Simulation summary

Formula & Symmetry & Functional & Remark & Result \\
\hline
tetragonal La₂Pd₃CuAs₄ & P4̄m2, tetragonal & r²SCAN & - & number of electrons in occupied 3d states per Cu atom 9.7; centre of gravity of the occupied Cu 3d states with respect to the Fermi energy -3.17 eV; number of electrons in occupied 4s states per As atom 1.6; centre of gravity of the occupied As 4s states with respect to the Fermi energy -11.55 eV; number of electrons in occupied 4p states per As atom 3.6; centre of gravity of the occupied As 4p states with respect to the Fermi energy -3.86 eV \\
Y3Ni4Al2 & C2/m & r²SCAN & - & elastic stiffness C46 9.2 GPa \\
monoclinic Ti₄Cu₂Ga₅ & P2/m, monoclinic & r²SCAN & metallic, and in good metals electrons carry most of the heat & Pugh's ductility index (B/G) 1.78; longitudinal speed of sound 5.63 km s⁻¹; shear-wave speed cs 3.19 km s⁻¹; mean sound velocity vm 3.55 km s⁻¹; θD 428 K; theoretical minimum κL 1.1 W/m·K \\
rhombohedral CaScBi₂ & R3̄m, rhombohedral & r²SCAN+rVV10 & - & PDOS(EF) of calcium 3d orbitals per eV per atom of Ca 0.23; PDOS(EF) of scandium 3d orbitals per eV per atom of Sc 0.25; PDOS(EF) of bismuth 6s orbitals per eV per atom of Bi 0.006; PDOS(EF) of bismuth 6p orbitals per eV per atom of Bi 0.62 \\